Computed values

## the reactant complex of the gas-phase ligand exchange Rh(acac)(cod) + Al(CH3)2Cl → Rh(cod)Cl + Al(acac)(CH3)2, singlet; acac: acetylacetonate, cod: 1,5-cyclooctadiene
ωB97M-V//ωB97X-D3(BJ) results
remark: not checked against measurements
298 K enthalpy referenced to the isolated reactants: -100.5 kJ/mol

## product complex of Sc(N(CH3)2)3 + Si2H6 → Sc(N(CH3)2)2(SiH3) + SiH3N(CH3)2 (gas-phase silylation), calculated as a singlet
r²SCAN-D4//ωB97X-D3(BJ) results
remark: not checked against measurements
298 K enthalpy referenced to the isolated reactants: -70.7 kJ/mol

## the product complex of the gas-phase protolysis Sc(N(CH3)2)3 + HCOOH → Sc(N(CH3)2)2(HCOO) + HN(CH3)2, singlet
r²SCAN-D4//ωB97X-D3(BJ) results
remark: not checked against measurements
298 K enthalpy referenced to the isolated reactants: -269.7 kJ/mol

## product adduct Rh(N(CH3)2)Cl2···Al(N(CH3)2)2Cl of the gas-phase ligand exchange between RhCl3 and Al(N(CH3)2)3, calculated as a singlet
PW6B95-D3(BJ)//ωB97X-D3(BJ) results
remark: not checked against measurements; a ground state's spin is unsure
298 K enthalpy referenced to the isolated reactants: -352.3 kJ/mol

## the reactant complex of the gas-phase protolysis WBr3F2 + HF → WBr2F3 + HBr, doublet
r²SCAN-D4//ωB97X-D3(BJ) results
remark: not checked against measurements; strong spin-orbit coupling is left out
298 K enthalpy referenced to the isolated reactants: -50.2 kJ/mol

## product complex of the gas-phase silylation Sc(acac)3 + SiH4 → Sc(SiH3)(acac)2 + Hacac, singlet; Hacac: acetylacetone (enol), acac: acetylacetonate
PBE0-D3(BJ)//ωB97X-D3(BJ) results
remark: not checked against measurements
298 K enthalpy referenced to the isolated reactants: 160.8 kJ/mol

## product complex of the gas-phase protolysis Ru(Me-amd)2(CO)2 + HCl → Ru(Me-amd)Cl(CO)2 + HMe-amd, singlet; HMe-amd: N,N'-dimethylacetamidine, Me-amd: N,N'-dimethylacetamidinate
PW6B95-D3(BJ)//ωB97X-D3(BJ) results
remark: not checked against measurements
298 K enthalpy referenced to the isolated reactants: -122.0 kJ/mol

## ScBr3···CH3C(O)OH reactant complex on the gas-phase protonolysis pathway to Sc(CH3C(O)O)Br2 + HBr, calculated as a singlet
PW6B95-D3(BJ)//ωB97X-D3(BJ) results
remark: not checked against measurements
298 K enthalpy referenced to the isolated reactants: -160.3 kJ/mol

## pre-reactive complex of the abstraction Al(C2H5)3 + NH2 → Al(C2H4)(C2H5)2 + NH3 in the gas phase, 2S+1 = 2
PBE0-D3(BJ)//ωB97X-D3(BJ) results
remark: not checked against measurements
298 K enthalpy referenced to the isolated reactants: -167.1 kJ/mol

## the reactant complex of the gas-phase ligand exchange RhCl(CO)2 + GeH4 → RhH(CO)2 + GeH3Cl, singlet
PBE0-D3(BJ)//ωB97X-D3(BJ) results
remark: not checked against measurements
298 K enthalpy referenced to the isolated reactants: -73.1 kJ/mol

## gas-phase adduct of Ti(OH)2F2 with H2O preceding protonolysis to Ti(OH)3F and HF, calculated as a singlet
r²SCAN-D4//ωB97X-D3(BJ) results
remark: not checked against measurements
298 K enthalpy referenced to the isolated reactants: -43.4 kJ/mol

## reactant complex of the gas-phase protolysis Rh(EtCp)(chd) + HCOOH → Rh(HCOO)(chd) + EtCpH, singlet; EtCpH: 1-ethylcyclopentadiene, chd: 1,3-cyclohexadiene
PBE0-D3(BJ)//ωB97X-D3(BJ) results
remark: not checked against measurements
298 K enthalpy referenced to the isolated reactants: -30.6 kJ/mol

## product complex for the gas-phase protonolysis reaction InF2I + HI → InFI2 + HF, calculated as a singlet
ωB97M-V//ωB97X-D3(BJ) results
remark: not checked against measurements
298 K enthalpy referenced to the isolated reactants: -137.7 kJ/mol

## product complex of the gas-phase ligand exchange ZnCl2 + Al(N(CH3)2)3 → Zn(N(CH3)2)Cl + Al(N(CH3)2)2Cl, calculated as a singlet
PBE0-D3(BJ)//ωB97X-D3(BJ) results
remark: not checked against measurements
298 K enthalpy referenced to the isolated reactants: -196.2 kJ/mol

## reactant complex of the gas-phase ligand exchange Al(CH3)F2 + Al(CH3)3 → Al(CH3)2F + Al(CH3)2F, calculated as a singlet
PW6B95-D3(BJ)//ωB97X-D3(BJ) results
remark: not checked against measurements
298 K enthalpy referenced to the isolated reactants: -92.5 kJ/mol